Ru4Rh2Pt3 (C2/m) / r2SCAN / Bader volume averaged over Ru sites: 13.2 Å^3 / Bader volume averaged over Rh sites: 13.5 Å^3 / Bader volume averaged over Pt sites: 15.8 Å^3
Sr2NiAgAs2 (P-6m2) / r2SCAN / Ni atomic magnetic moment μ(Ni): 0.13 μB
YNi2Cu10 (Fmmm) / r2SCAN / L*: 83 / colour parameter a*: -1 / b*: 3 / C* value in CIELAB color space: 3
Y2Sc3Sn4 (P21/c) / r2SCAN / V_zz at the Y nucleus: 2.36 ×10²¹ V/m² / asymmetry parameter of the electric field gradient at Y: 0.74
BaGeSe3 (Cmce) / r²SCAN+rVV10 / barium 5p occupation number per atom: 6.0 / centre of gravity of the occupied Ba 5p states with respect to the top of the valence band: -12.68 eV / germanium 4s occupation number per atom: 1.3 / centre of gravity of the occupied Ge 4s states with respect to the top of the valence band: -9.34 eV / germanium 4p occupation number per atom: 2.2 / selenium 4p occupation number per atom: 4.7
Fe2MnGa (I4/mmm) / r2SCAN / Bader volume averaged over Fe sites: 12.8 Å^3 / Bader volume averaged over Mn sites: 12.1 Å^3 / Bader volume averaged over Ga sites: 14.7 Å^3
MgNi3In2 (Cmmm) / r2SCAN / Bader volume averaged over Mg sites: 5.5 Å^3 / Bader volume averaged over Ni sites: 16.1 Å^3 / Bader volume averaged over In sites: 17.1 Å^3
Au2ZnAl6 (Immm) / r2SCAN / free-carrier plasma energy without interband screening: 6.40 eV / lowest bare plasma energy over all polarisations: 6.07 eV / lowest volume plasmon energy E_p: 15.95 eV / α_s (opaque sample): 38 % / T_lum (film thickness 10 nm): 36 % / spectral width of the hyperbolic regime: 0.00 eV
InZrF5 (C2/c) / r²SCAN shifted to the HSE06 gap / zero-frequency electronic refractive index: 1.66 / optical permittivity ε_opt: 2.74 / refractive index at 589 nm: 1.69 / long-wavelength birefringence: 0.026 / Δn at 589 nm: 0.031 / Abbe number (ν_d): 25
NbNi6Cu5 (P2/m) / r2SCAN / Fermi-level density of states: 0.47 per eV per atom
NaAu(SO4)2 (P2_1/c) / r²SCAN shifted to the HSE06 gap / photon energy at which the direct absorption coefficient reaches 1 μm⁻¹: 3.60 eV / calculated onset energy in excess of the band gap E_g: 0.08 eV / photon energy at which the direct absorption coefficient reaches 10 μm⁻¹: 3.81 eV / linear absorption coefficient (direct transitions, 589 nm): 0.00 per μm / limiting efficiency of a 0.5-micrometre-thick solar cell based on the direct absorption spectrum: 0.9 %
C18H12ClCu2N4O2 (Ama2) / r²SCAN+rVV10 shifted to the HSE06 gap / zero-frequency electronic refractive index: 1.92 / optical permittivity ε_opt: 3.70 / refractive index at 589 nm: 2.01 / long-wavelength birefringence: 0.408 / Δn at 589 nm: 0.474 / Abbe number (ν_d): 13